MgMoN2 [P63/mmc] | r2SCAN meta-GGA | rms vibrational amplitude of magnesium in the c direction at 298 K: 0.060 Å | root mean square atomic displacement (Mg, ⊥ c, 298 K): 0.060 Å | rms vibrational amplitude of molybdenum in the c direction at 298 K: 0.040 Å | root mean square atomic displacement (Mo, ⊥ c, 298 K): 0.038 Å | rms vibrational amplitude of nitrogen in the c direction at 298 K: 0.053 Å | root mean square atomic displacement (N, ⊥ c, 298 K): 0.056 Å
Sr3CoRuO6 [C2/c] | r²SCAN+U | root-mean-square displacement of strontium atoms along a at 298 K: 0.076 Å | root-mean-square displacement of strontium atoms along b at 298 K: 0.075 Å | rms vibrational amplitude of strontium in the c direction at 298 K: 0.076 Å | root-mean-square displacement of cobalt atoms along a at 298 K: 0.070 Å | root-mean-square displacement of cobalt atoms along b at 298 K: 0.084 Å | rms vibrational amplitude of cobalt in the c direction at 298 K: 0.101 Å
CuMn2P3O12 [P-1, #2] | r²SCAN+U | root-mean-square displacement of phosphorus atoms along a at 298 K: 0.068 Å | root-mean-square displacement of phosphorus atoms along b at 298 K: 0.067 Å | rms vibrational amplitude of phosphorus in the c direction at 298 K: 0.067 Å | root-mean-square displacement of oxygen atoms along a at 298 K: 0.101 Å | root-mean-square displacement of oxygen atoms along b at 298 K: 0.103 Å | rms vibrational amplitude of oxygen in the c direction at 298 K: 0.102 Å
Sr2Fe2OS2F2 [I4/mmm] | r2SCAN meta-GGA | rms vibrational amplitude of strontium in the c direction at 298 K: 0.097 Å | root mean square atomic displacement (Sr, ⊥ c, 298 K): 0.086 Å | rms vibrational amplitude of iron in the c direction at 298 K: 0.115 Å | root mean square atomic displacement (Fe, ⊥ c, 298 K): 0.092 Å | rms vibrational amplitude of oxygen in the c direction at 298 K: 0.159 Å | root mean square atomic displacement (O, ⊥ c, 298 K): 0.075 Å
AgBF4 [Pnma, #62] | r2SCAN meta-GGA | root-mean-square displacement of fluorine atoms along a at 298 K: 0.174 Å | root-mean-square displacement of fluorine atoms along b at 298 K: 0.191 Å | rms vibrational amplitude of fluorine in the c direction at 298 K: 0.178 Å
TaGaO4 [Pnc2, #30] | r2SCAN meta-GGA | root-mean-square displacement of oxygen atoms along a at 298 K: 0.069 Å | root-mean-square displacement of oxygen atoms along b at 298 K: 0.072 Å | rms vibrational amplitude of oxygen in the c direction at 298 K: 0.073 Å
Ca3BCNCl2 [Pnma, #62] | r2SCAN meta-GGA | root-mean-square displacement of carbon atoms along a at 298 K: 0.098 Å | root-mean-square displacement of carbon atoms along b at 298 K: 0.095 Å | rms vibrational amplitude of carbon in the c direction at 298 K: 0.088 Å | root-mean-square displacement of nitrogen atoms along a at 298 K: 0.117 Å | root-mean-square displacement of nitrogen atoms along b at 298 K: 0.106 Å | rms vibrational amplitude of nitrogen in the c direction at 298 K: 0.089 Å
Sb4Se3 [R-3m, #166] | r²SCAN+rVV10 | rms vibrational amplitude of antimony in the c direction at 298 K: 0.171 Å | root mean square atomic displacement (Sb, ⊥ c, 298 K): 0.114 Å | rms vibrational amplitude of selenium in the c direction at 298 K: 0.142 Å | root mean square atomic displacement (Se, ⊥ c, 298 K): 0.106 Å
Sr3ScP3 [Pnma] | r²SCAN+rVV10 | root-mean-square displacement of phosphorus atoms along a at 298 K: 0.100 Å | root-mean-square displacement of phosphorus atoms along b at 298 K: 0.092 Å | rms vibrational amplitude of phosphorus in the c direction at 298 K: 0.103 Å
ordered Mg0.5Zn0.5Te [P-4m2, #115] | r²SCAN+rVV10 | rms vibrational amplitude of magnesium in the c direction at 298 K: 0.130 Å | root mean square atomic displacement (Mg, ⊥ c, 298 K): 0.135 Å | rms vibrational amplitude of zinc in the c direction at 298 K: 0.137 Å | root mean square atomic displacement (Zn, ⊥ c, 298 K): 0.133 Å | rms vibrational amplitude of tellurium in the c direction at 298 K: 0.118 Å | root mean square atomic displacement (Te, ⊥ c, 298 K): 0.119 Å
β-CuB4O7 | r2SCAN meta-GGA | root-mean-square displacement of oxygen atoms along a at 298 K: 0.059 Å | root-mean-square displacement of oxygen atoms along b at 298 K: 0.060 Å | rms vibrational amplitude of oxygen in the c direction at 298 K: 0.056 Å
Na4MgSi2Se6 [C2] | r2SCAN meta-GGA | root-mean-square displacement of silicon atoms along a at 298 K: 0.092 Å | root-mean-square displacement of silicon atoms along b at 298 K: 0.099 Å | rms vibrational amplitude of silicon in the c direction at 298 K: 0.101 Å | root-mean-square displacement of selenium atoms along a at 298 K: 0.114 Å | root-mean-square displacement of selenium atoms along b at 298 K: 0.110 Å | rms vibrational amplitude of selenium in the c direction at 298 K: 0.110 Å
InCuLa [P-62m, #189] | r2SCAN meta-GGA | rms vibrational amplitude of lanthanum in the c direction at 298 K: 0.100 Å | root mean square atomic displacement (La, ⊥ c, 298 K): 0.097 Å | rms vibrational amplitude of copper in the c direction at 298 K: 0.113 Å | root mean square atomic displacement (Cu, ⊥ c, 298 K): 0.114 Å | rms vibrational amplitude of indium in the c direction at 298 K: 0.098 Å | root mean square atomic displacement (In, ⊥ c, 298 K): 0.095 Å
AlBa3As3 [Cmce, #64] | r²SCAN+rVV10 | root-mean-square displacement of arsenic atoms along a at 298 K: 0.108 Å | root-mean-square displacement of arsenic atoms along b at 298 K: 0.116 Å | rms vibrational amplitude of arsenic in the c direction at 298 K: 0.109 Å
SmEr3S6 [P21/m] | r2SCAN meta-GGA | root-mean-square displacement of samarium atoms along a at 298 K: 0.082 Å | root-mean-square displacement of samarium atoms along b at 298 K: 0.077 Å | rms vibrational amplitude of samarium in the c direction at 298 K: 0.085 Å | root-mean-square displacement of erbium atoms along a at 298 K: 0.088 Å | root-mean-square displacement of erbium atoms along b at 298 K: 0.081 Å | rms vibrational amplitude of erbium in the c direction at 298 K: 0.083 Å
Ba2ZrVO6 [I4/mmm] | r²SCAN+U | rms vibrational amplitude of oxygen in the c direction at 298 K: 0.080 Å | root mean square atomic displacement (O, ⊥ c, 298 K): 0.080 Å
ScGe2 [Cmcm, #63] | r2SCAN meta-GGA | root-mean-square displacement of scandium atoms along a at 298 K: 0.073 Å | root-mean-square displacement of scandium atoms along b at 298 K: 0.078 Å | rms vibrational amplitude of scandium in the c direction at 298 K: 0.076 Å | root-mean-square displacement of germanium atoms along a at 298 K: 0.081 Å | root-mean-square displacement of germanium atoms along b at 298 K: 0.100 Å | rms vibrational amplitude of germanium in the c direction at 298 K: 0.078 Å
FeNa4O3 [Cc, #9] | r²SCAN+U | root-mean-square displacement of sodium atoms along a at 298 K: 0.130 Å | root-mean-square displacement of sodium atoms along b at 298 K: 0.120 Å | rms vibrational amplitude of sodium in the c direction at 298 K: 0.129 Å | root-mean-square displacement of iron atoms along a at 298 K: 0.093 Å | root-mean-square displacement of iron atoms along b at 298 K: 0.100 Å | rms vibrational amplitude of iron in the c direction at 298 K: 0.098 Å
HfCaO3 [R-3, #148] | r2SCAN meta-GGA | rms vibrational amplitude of calcium in the c direction at 298 K: 0.078 Å | root mean square atomic displacement (Ca, ⊥ c, 298 K): 0.078 Å | rms vibrational amplitude of hafnium in the c direction at 298 K: 0.066 Å | root mean square atomic displacement (Hf, ⊥ c, 298 K): 0.059 Å | rms vibrational amplitude of oxygen in the c direction at 298 K: 0.081 Å | root mean square atomic displacement (O, ⊥ c, 298 K): 0.078 Å
MnRbF4 [P21/c, #14] | r²SCAN+U | root-mean-square displacement of fluorine atoms along a at 298 K: 0.131 Å | root-mean-square displacement of fluorine atoms along b at 298 K: 0.137 Å | rms vibrational amplitude of fluorine in the c direction at 298 K: 0.136 Å
ordered Mg0.25Hg0.5Cd0.25Te [I-42m, #121] | r²SCAN+rVV10 | rms vibrational amplitude of tellurium in the c direction at 298 K: 0.140 Å | root mean square atomic displacement (Te, ⊥ c, 298 K): 0.146 Å
RbNa3Li12Si4O16 [I4/m] | r2SCAN meta-GGA | rms vibrational amplitude of silicon in the c direction at 298 K: 0.070 Å | root mean square atomic displacement (Si, ⊥ c, 298 K): 0.070 Å | rms vibrational amplitude of oxygen in the c direction at 298 K: 0.086 Å | root mean square atomic displacement (O, ⊥ c, 298 K): 0.093 Å
VFe3Se4 [P-4, #81] | r2SCAN meta-GGA | rms vibrational amplitude of iron in the c direction at 298 K: 0.123 Å | root mean square atomic displacement (Fe, ⊥ c, 298 K): 0.120 Å | rms vibrational amplitude of vanadium in the c direction at 298 K: 0.096 Å | root mean square atomic displacement (V, ⊥ c, 298 K): 0.093 Å | rms vibrational amplitude of selenium in the c direction at 298 K: 0.115 Å | root mean square atomic displacement (Se, ⊥ c, 298 K): 0.113 Å
AlZr3N [Cmcm, #63] | r2SCAN meta-GGA | root-mean-square displacement of zirconium atoms along a at 298 K: 0.059 Å | root-mean-square displacement of zirconium atoms along b at 298 K: 0.063 Å | rms vibrational amplitude of zirconium in the c direction at 298 K: 0.061 Å | root-mean-square displacement of aluminum atoms along a at 298 K: 0.086 Å | root-mean-square displacement of aluminum atoms along b at 298 K: 0.071 Å | rms vibrational amplitude of aluminum in the c direction at 298 K: 0.068 Å